Simulation summary

Ag2 As1 Hg1 P1 in Cmc2₁ was studied in r2SCAN meta-GGA, where its net moment equals 0.00 μB/atom.